With HSE06, we obtain for Ge migration along Si¹⁺–O–Si⁴⁺ at the Si(110)/SiO2 interface (model A, crossing 28, Si–O–Si angle 150°) a ΔE of the hop of 1.09 eV.